Simulation summary

Q: What does r2SCAN+rVV10 give for spinel MgSc<sub>2</sub>Te<sub>4</sub>?
A: The energy offset between the first and second valence bands is 0.00 eV.

Task: estimate the r2SCAN+rVV10 result for water (C222<sub>1</sub>).
Answer: energy offset between the first and second valence bands 0.25 eV

Q: What does r2SCAN give for LaCeAsO2 (I4mm)?
A: The energy offset between the first and second valence bands is 0.00 eV.

Task: estimate the r2SCAN result for La5O2NS4 (C2/m).
Answer: energy offset between the first and second valence bands 0.37 eV

Q: What does r2SCAN give for Pr<sub>2</sub>GaSbO<sub>7</sub> (Imma)?
A: The energy offset between the first and second valence bands is 0.17 eV.

Task: estimate the r2SCAN+rVV10 result for Ag<sub>2</sub>TeI<sub>4</sub> (I4/m).
Answer: energy offset between the first and second valence bands 0.28 eV

Task: estimate the r2SCAN result for silver metagermanate (Cmc2<sub>1</sub>).
Answer: energy offset between the first and second valence bands 0.00 eV

Task: estimate the r2SCAN result for SrLaAlS<sub>4</sub> (P2<sub>1</sub>/m).
Answer: energy offset between the first and second valence bands 0.32 eV

Q: What does r2SCAN give for Li<sub>2</sub>ScCl<sub>5</sub> (Cmcm)?
A: The energy offset between the first and second valence bands is 0.16 eV.

Task: estimate the r2SCAN result for Ga<sub>7</sub>AlAs<sub>8</sub> (F-43m).
Answer: energy offset between the first and second valence bands 0.00 eV

Q: What does r2SCAN+rVV10 give for Ba<sub>4</sub>Au<sub>2</sub>AsP (P2/m)?
A: The energy offset between the first and second valence bands is 0.00 eV.

Task: estimate the r2SCAN result for Y<sub>2</sub>AgP<sub>2</sub>O (C2/m).
Answer: energy offset between the first and second valence bands 0.00 eV